{"formula": "triclinic FeRuF₆", "sg": "P1̄", "xc": "PBE+U", "maximum local magnetic moment [μ_B]": 3.47, "saturation magnetisation μ_0M_s [T]": 0.00, "E(lowest non-FM order) − E(FM) [meV per magnetic atom]": -6}